Na2PdPtIn (space group #10), (001) surface by RPBE (remark: on (001), C next to Na and Pt, O to In and Na) -> RPBE energy barrier for dissociative chemisorption of CO2(g) 0.63 eV, DFT-RPBE CO2 dissociation barrier relative to the adsorbed molecule 1.65 eV, transition-state energy ETS for dissociative adsorption of CO2 with the RPBE functional 0.63 eV
Zr2NbSi2 (space group #127) by r²SCAN -> crystallographic density Dx 6.20 g/cm³, cohesion energy 6.34 eV per atom, D(EF) 0.362 per eV per atom
BeWN2 (space group #186) by r²SCAN -> crystallographic density Dx 10.35 g/cm³, energy relative to competing phases -92 meV per atom, cohesion energy 6.25 eV per atom
AlP2O6NH3F (space group P3) by r²SCAN -> crystallographic density Dx 2.62 g/cm³, energy relative to competing phases 9 meV per atom, cohesion energy 4.93 eV per atom
Y7ThN8 (space group #225) by r²SCAN -> net magnetization 0.00 μB per atom
CsInS2 (space group #5) by r²SCAN+rVV10 -> incompressibility 27 GPa
Rb8MnW3O16 (space group #6) by r²SCAN+U -> V/N 20.1 Å³ per atom
MoHg7As7P6 (space group #146), (10-14) surface by r²SCAN (remark: may be polar) -> surface energy σ 0.22 J m-2
TiSb (space group P213), (201) surface by r²SCAN -> vacuum work function 4.26 eV
chalcopyrite MgSnSb2 by HSE06+D3 -> net magnetization 0.00 μB per atom
Rb3VSe3S (space group #62), (001) surface, slab: large by the study of adsorption in HSE06+D4 (starting from r²SCAN+rVV10's structures) -> ΔE_ads of H (HSE06-D4) -0.16 eV
Ca6Mg2Sb2Te5 (space group #166), neutral vacant Te site, tellurium-rich environment by r²SCAN+rVV10 -> formation energy E_f 4.64 eV
Y2CI2 (space group #165) by rev-vdW-DF2 -> net magnetization 0.00 μB per atom
LiY2CuSe4 (space group Pmn21), (001) surface by r²SCAN -> surface energy σ 0.42 J m-2
Au2Hf2Ti2N3 (space group P-3m1), (0001) surface by r²SCAN -> vacuum work function 3.98 eV
Li29MgZnO(CN2)15(NH2) (space group #1) by r²SCAN+rVV10 -> crystallographic density Dx 1.65 g/cm³, energy relative to competing phases 29 meV per atom, cohesion energy 4.80 eV per atom
Cu3Ga7Al4(NH3)4Se18 (space group #5) by HSE -> computed minimum direct band gap 1.47 eV
BiSb3Te3 (space group R-3m) by r²SCAN+rVV10 -> rigidity modulus 22 GPa, elastic modulus 53 GPa
CaMg7Si8As16 (space group #1) by r²SCAN -> rigidity modulus 27 GPa, elastic modulus 71 GPa
AgCO2 (space group P21/c), Cd on Ag's site by derived from HSE06, and from the study of a defect (r²SCAN, against HSE06's band edges) -> E_f(ionized donor, EF = E_CBM) 2.60 eV
AcGe3 (space group #194), (10-12) surface by r²SCAN -> vacuum work function 3.62 eV
PdInSn (space group #131), (112) surface by r²SCAN -> surface energy σ 0.81 J m-2
Mo7Tc2Sn (space group #129) by r²SCAN+rVV10 -> enthalpy of formation 0.03 eV per atom
Mg9Zn2As4Te5 (space group #119), (100) surface by r²SCAN+rVV10 -> surface energy σ 0.63 J m-2
GaAl(BO3)2 (space group #148) by HSE -> computed minimum direct band gap 7.06 eV, computed band gap including spin-orbit coupling 7.05 eV
Ti5AlBi (space group #139) by r²SCAN -> enthalpy of formation -0.24 eV per atom
Ti7WN8 (space group #225) by r²SCAN -> net magnetization 0.00 μB per atom
Ru3Al2 (space group #139), (105) surface, slab: large by r²SCAN -> E_ads(F) from r2SCAN -1.09 eV
Ni3GaN (space group Pm-3m), (111) surface, no spin by r²SCAN -> vacuum work function 5.28 eV
rhodium metal (Rh) (space group #189) by r²SCAN -> crystallographic density Dx 11.57 g/cm³, cohesion energy 5.21 eV per atom, D(EF) 1.33 per eV per atom; vs observed: Rh (Fm-3m): cohesive energy 133 kcal/mol, or 5.77 eV per atom (300 K, heat of atomization); Rh (fcc, Fm-3m): density 12.4 g/cm³ (298 K)
Mn2Ni3Ga (space group #12) by r²SCAN -> rigidity modulus 71 GPa, elastic modulus 185 GPa
Sc10Zr2Co4N (space group #2), non-spin-polarized by r²SCAN -> V/N 18.9 Å³ per atom